Simulation summary

ZnLiP (F-43m), -1% biaxial strain parallel to (111) | DFT-LDA | calculated smallest direct gap 1.505 eV